FeNi4 in Immm, (001) surface, 6.1 Å film
functional: PET-OMat-S (machine-learned potential)
surface formation energy: 2.37 J/m^2

(010) TiVO4 surface in No. 65, film thickness 9.8 Å
functional: PBEsol
surface formation energy: 0.53 J/m^2

(010) Pt2GeSi surface in No. 11, film thickness 7.3 Å
functional: PBE
remark: doubtful: it includes the strain energy of another functional's geometry
surface formation energy: 1.27 J/m^2

(010) W5Mo surface in No. 65, film thickness 4.5 Å
functional: EAM (force field)
surface formation energy: 2.49 J/m^2

FeNiSi2 in P21, (100) surface, 8.9 Å film
functional: PET-OMat-S (machine-learned potential)
surface formation energy: 1.58 J/m^2

ZrTaC2 in R-3m, (10-10) surface, 3.7 Å film
functional: PBEsol
surface formation energy: 3.11 J/m^2

(010) TaNb2CN2 surface in No. 44, film thickness 6.6 Å
functional: r2SCAN
surface formation energy: 1.71 J/m^2

HfN (hafnium mononitride) in No. 194, (10-10) surface plane, film thickness 10.8 Å
functional: CHGNet 0.3.0 (machine-learned potential)
surface formation energy: 1.03 J/m^2

(001) HfCuGe surface in No. 139, film thickness 6.7 Å
functional: LDA
remark: doubtful: it includes the strain energy of another functional's geometry
surface formation energy: 2.00 J/m^2

(010) TaNbAsP surface in No. 44, film thickness 6.8 Å
functional: r2SCAN
remark: doubtful: it includes the strain energy of another functional's geometry
surface formation energy: 2.54 J/m^2

(100) MnP-type nickel germanide surface, film thickness 10.7 Å
functional: PBEsol
surface formation energy: 2.03 J/m^2

(10-10) PdAuSn2 surface in No. 164, film thickness 14.6 Å
functional: PET-OMAD-S (machine-learned potential)
surface formation energy: 0.79 J/m^2

(100) CrPAs surface in No. 12, film thickness 3.6 Å
functional: SevenNet-0 (machine-learned potential)
surface formation energy: 0.77 J/m^2

(11-20) InGaNAs surface in No. 160, film thickness 3.7 Å
functional: PBE+D3(BJ)
remark: doubtful: it includes the strain energy of another functional's geometry
surface formation energy: 0.20 J/m^2

(010) FeB-type titanium monosilicide surface, film thickness 7.3 Å
functional: PBE
surface formation energy: 1.91 J/m^2

TaNb3 in Fm-3m, (110) surface, 9.4 Å film
functional: r2SCAN
remark: doubtful: it includes the strain energy of another functional's geometry
surface formation energy: 2.27 J/m^2

W (tungsten) in No. 229, (111) surface plane, film thickness 7.3 Å
functional: r2SCAN+rVV10
remark: doubtful: it includes the strain energy of another functional's geometry
surface formation energy: 4.35 J/m^2
measured: W (bcc, Im-3m): mean surface energy 2.8 J/m²

(11-20) Li4Ag2InBi surface in No. 160, film thickness 7.0 Å
functional: PBEsol
surface formation energy: 0.69 J/m^2

(001) orthorhombic barium germanate surface, film thickness 6.4 Å
functional: LAK
remark: doubtful: it includes the strain energy of another functional's geometry
surface formation energy: 0.48 J/m^2

(001) Ti2VC3 surface in No. 71, film thickness 18.0 Å
functional: PBE
remark: doubtful: it includes the strain energy of another functional's geometry
surface formation energy: 3.41 J/m^2

stishovite (silicon dioxide), (001) surface plane, film thickness 12.1 Å
functional: r2SCAN
surface formation energy: 2.92 J/m^2
measured: SiO2 (amorphous): mean surface energy 0.259 J/m² (296 K, surface in air, HF solution calorimetry)

(111) antifluorite diiridium phosphide surface, film thickness 6.5 Å
functional: LDA
remark: doubtful: it includes the strain energy of another functional's geometry
surface formation energy: 2.64 J/m^2

TiRuAgAl in F-43m, (110) surface, 8.9 Å film
functional: PBE
surface formation energy: 1.47 J/m^2

SiC (silicon carbide) in No. 166, (11-20) surface plane, film thickness 6.2 Å
functional: LDA
remark: doubtful: it includes the strain energy of another functional's geometry
surface formation energy: 2.69 J/m^2
measured: SiC (phase not stated): mean surface energy 2.8 J/m² (ceramic)

(100) CoCu surface in No. 12, film thickness 12.1 Å
functional: EAM (force field)
surface formation energy: 1.71 J/m^2

(001) face-centered cubic palladium surface, film thickness 5.8 Å
functional: MEAM (force field)
surface formation energy: 1.74 J/m^2
measured: Pd (fcc, Fm-3m): mean surface energy 2.1 J/m²

(100) PtNiSi2 surface in No. 31, film thickness 3.5 Å
functional: PET-OMAD-S (machine-learned potential)
surface formation energy: 1.80 J/m^2

HfZrO4 (HZO) in No. 11, (010) surface plane, film thickness 5.4 Å
functional: PBEsol
surface formation energy: 1.70 J/m^2

(100) Ni3Sn surface in No. 59, film thickness 6.3 Å
functional: PBE
remark: doubtful: it includes the strain energy of another functional's geometry
surface formation energy: 1.27 J/m^2

monoclinic GaAlO3 in C2/m, (001) surface, 11.1 Å film
functional: PBE
remark: doubtful: it includes the strain energy of another functional's geometry
surface formation energy: 1.31 J/m^2

IrNiGaBi in Pmn21, (010) surface, 10.5 Å film
functional: WC
remark: doubtful: it includes the strain energy of another functional's geometry
surface formation energy: 1.50 J/m^2

CdS (cadmium(II) sulfide) in No. 194, (10-10) surface plane, film thickness 9.9 Å
functional: LDA
surface formation energy: 0.68 J/m^2